We ran optB88-vdW//rev-vdW-DF2 on the reaction Ru(cymene)(tmm)* → Ru(CH2C(CH)CH2)(cymene)* + H* on Ru(0001) precovered with 3.8 NH per nm² (1.59 nm² cell, cymene: p-cymene, tmm: trimethylenemethane) (remark: the same calculation in rev-vdW-DF2 missed its lab check on clean surfaces' barriers; the clean surface's value is doubtful) and found that its energy of the transition state less that on the clean surface, both relative to the gas is 0.74 eV.